1. CaPd2Sb in Pnma, orthorhombic: DFT-HSE06 density of states within about 0.4 eV of the Fermi energy 0.234 states/eV per atom
2. Sc6PtTe2 in P31m, trigonal: DFT-HSE06 density of states within about 0.4 eV of the Fermi energy 0.775 states/eV per atom
3. Zr3Pt2PdZn3 in P31m, trigonal, Hg-on-Zn substitution, 1 in 9: DFT-PBEsol density of states within about 0.4 eV of the Fermi energy 0.617 states/eV per atom
4. SrAu8Ag3 in Cm, monoclinic, Zn-on-Ag substitution (next to 3 Ag, 12 Au and 1 Sr), 1 in 9: DFT-HSE06 density of states within about 0.4 eV of the Fermi energy 0.220 states/eV per atom
5. Mg3Rh3In in R-3m, rhombohedral, neutral In self-interstitial, 28-atom cell: DFT-r2SCAN density of states within about 0.4 eV of the Fermi energy 0.257 states/eV per atom
6. BaAgCuAs2 in P4/nmm, tetragonal: DFT-HSE06 density of states within about 0.4 eV of the Fermi energy 0.291 states/eV per atom
7. L12 TiPd3: r2SCAN+rVV10 density of states within about 0.4 eV of the Fermi energy 0.763 states/eV per atom
8. Ta2WMo5N8 in P3m1, trigonal, vanadium-on-Mo substitution (site 4 of 5), 20% V: DFT-r2SCAN density of states within about 0.4 eV of the Fermi energy 0.329 states/eV per atom
9. TiCo4Cu in F-43m, cubic, Pt-on-Cu substitution, 1 in 4: OFR2 (remark: doubtful) density of states within about 0.4 eV of the Fermi energy 1.088 states/eV per atom, spin polarisation in the vicinity of the Fermi level -57.97 %, total magnetic moment per cell 19.15 Bohr magnetons, maximum site-projected spin moment 1.406 Bohr magnetons
10. Zr6RhSb2 in P31m, trigonal, Pb-on-Sb substitution, 1 in 6: DFT-PBEsol density of states within about 0.4 eV of the Fermi energy 0.872 states/eV per atom
11. Ca2Zn6Si3 in P31m, trigonal, neutral Ca antisite on the Zn site (7-fold site), 33-atom cell: DFT-r2SCAN density of states within about 0.4 eV of the Fermi energy 0.221 states/eV per atom
12. Sr3Au3Al2 in P2_1/m, monoclinic: DFT-r2SCAN density of states within about 0.4 eV of the Fermi energy 0.553 states/eV per atom